{"formula": "Bi5Mn2Ba2K", "sg": "Ama2, #40", "xc": "DFT (r2SCAN)", "formation energy from the elements [eV atom⁻¹]": -0.61}
{"formula": "NbVCo4", "sg": "F-43m", "xc": "DFT (LDA)", "formation energy from the elements [eV atom⁻¹]": -0.17}
{"formula": "tetragonal Heusler FeRh2Sb", "xc": "DFT (PBE)", "formation energy from the elements [eV atom⁻¹]": -0.20}
{"formula": "RhReTi2", "sg": "Pm-3m, #221", "xc": "DFT (r2SCAN)", "formation energy from the elements [eV atom⁻¹]": -0.75}
{"formula": "HgSrO2", "sg": "R-3m, #166", "xc": "HSEsol", "formation energy from the elements [eV atom⁻¹]": -1.76}
{"formula": "Cu2S (cuprous sulfide)", "sg": "C2/c, #15", "observed": "Cu2S (phase not stated): formation enthalpy = -79.49 kJ/mol (298 K)", "xc": "DFT (r2SCAN)", "formation energy from the elements [eV atom⁻¹]": -0.16}
{"formula": "Be2RhMn", "sg": "Fm-3m, #225", "xc": "DFT (PBE)", "formation energy from the elements [eV atom⁻¹]": -0.40}
{"formula": "BeEuP", "sg": "P-6m2, #187", "xc": "DFT (r2SCAN)", "formation energy from the elements [eV atom⁻¹]": -0.96}
{"formula": "VCrSr2N5", "sg": "Cc, #9", "xc": "DFT (r2SCAN)", "formation energy from the elements [eV atom⁻¹]": -1.03}
{"formula": "GaInRu", "sg": "Fdd2, #43", "xc": "DFT (r2SCAN)", "formation energy from the elements [eV atom⁻¹]": -0.17}
{"formula": "TmCuP2Se6", "sg": "P31c", "xc": "DFT (PBE)", "formation energy from the elements [eV atom⁻¹]": -0.54}
{"formula": "TiLaSbO", "sg": "P4/nmm, #129", "case": "non-spin-polarized", "xc": "r²SCAN+rVV10", "formation energy from the elements [eV atom⁻¹]": -2.05}
{"formula": "NaAgZr2F11", "sg": "P-1", "xc": "DFT (r2SCAN)", "formation energy from the elements [eV atom⁻¹]": -3.36}
{"formula": "MoNaF6", "sg": "C2/m, #12", "xc": "r²SCAN+U", "formation energy from the elements [eV atom⁻¹]": -2.80}
{"formula": "Cs4RbBr5", "sg": "R-3m", "xc": "r²SCAN+rVV10", "formation energy from the elements [eV atom⁻¹]": -2.04}
{"formula": "VTa2Ti2C5", "sg": "I4/mmm, #139", "xc": "DFT (r2SCAN)", "formation energy from the elements [eV atom⁻¹]": -0.79}
{"formula": "Ga4TlAsP4", "sg": "P1, #1", "xc": "r²SCAN+rVV10", "formation energy from the elements [eV atom⁻¹]": -0.36}
{"formula": "Mn4AsCl5", "sg": "C2/m, #12", "xc": "r²SCAN+U+rVV10", "formation energy from the elements [eV atom⁻¹]": -1.25}
{"formula": "Pt5Li4O12", "sg": "C2/c, #15", "xc": "DFT (r2SCAN)", "formation energy from the elements [eV atom⁻¹]": -1.13}
{"formula": "AlLiRb2F6", "sg": "P-3m1, #164", "xc": "DFT (r2SCAN)", "formation energy from the elements [eV atom⁻¹]": -3.46}
{"formula": "Cu2RaSi2", "sg": "I4/mmm, #139", "xc": "DFT (r2SCAN)", "formation energy from the elements [eV atom⁻¹]": -0.15}
{"formula": "Cs4FeS5", "sg": "P-1", "xc": "r²SCAN+rVV10", "formation energy from the elements [eV atom⁻¹]": -1.09}
{"formula": "Fe2CdSe4", "sg": "I-4, #82", "xc": "r²SCAN+rVV10", "formation energy from the elements [eV atom⁻¹]": -0.42}
{"formula": "Cs2HfO3", "sg": "Cmcm", "xc": "hybrid DFT (HSE06)", "formation energy from the elements [eV atom⁻¹]": -2.50}